First-principles data

Within G0W0 with spin-orbit coupling, Li3Y2InF12 (C2/c) is found to have a theoretical band gap of 9.7 eV. Co3CdS4 (P-43m) was studied in HSE06, where its theoretical band gap equals 2.7 eV.